[transition-state theory on r²SCAN+rVV10 (no better than guessing on published processes)] adsorbate-free Ru(0001) versus β-phase Si3N4(0001) with coverages of 6.0 OH nm⁻² and 6.0 NH nm⁻², initial uptake of tricarbonyl(1,3-cyclohexadiene)ruthenium with no inhibitor, precursor partial pressure 10 Pa (remark: this method missed its lab check on sticking probabilities; first steps on ideal surfaces, not a film's selectivity; the limits are for a further step that takes 1 s or no time; the slab has a lower form; this approach missed its lab check on selectivity; uptake on Ru(0001) may be too high): lower limit of the base-10 logarithm of the rate of uptake on Ru(0001) relative to that on hydroxylated Si3N4 at 150 °C = 12.3, lower limit of the base-10 logarithm of the rate of uptake on Ru(0001) relative to that on hydroxylated Si3N4 at 250 °C = 10.9, lower limit of the base-10 logarithm of the rate of uptake on Ru(0001) relative to that on hydroxylated Si3N4 at 350 °C = 9.9, upper limit of the base-10 logarithm of the rate of uptake on Ru(0001) relative to that on hydroxylated Si3N4 at 150 °C = 16.0, upper limit of the base-10 logarithm of the rate of uptake on Ru(0001) relative to that on hydroxylated Si3N4 at 250 °C = 13.9, upper limit of the base-10 logarithm of the rate of uptake on Ru(0001) relative to that on hydroxylated Si3N4 at 350 °C = 12.4